Computed values

Crystal & System & Theory & Remark & NQCC C_Q for ¹⁷O [MHz] \\
\hline
a-InGaZnO4 at a low density of 5.24 g/cm³ & O atom (bonded to 2 Ga and 1 Zn at 1.87 to 2.07 Å), defect-free, quenched sample 5 & r²SCAN with semicore states & such values missed their lab check; a learned potential made the glass & 4.84 \\